[LAK on r2SCAN geometries] amorphous InGaZnO4, interstitial H (charge 0; as H on metal; nearest metals Zn at 2.0 Å, Ga at 2.5 Å, Zn at 2.6 Å, Ga at 2.8 Å and Ga at 3.2 Å) (remark: not checked against measurements; a learned potential made the glass; the structure isn't a minimum in HSE06; this form is never the stable one in HSE06): rms EPR linewidth ΔB_rms (whole pattern, In, Ga and H hyperfine structure) = 20.8 mT, root-mean-square width of the entire electron spin resonance spectrum arising from indium, gallium and hydrogen hyperfine interactions (neglecting the nucleus that broadens it most) = 5.0 mT, spin participation number divided by the number of atoms in the cell (N ≈ 170) = 0.025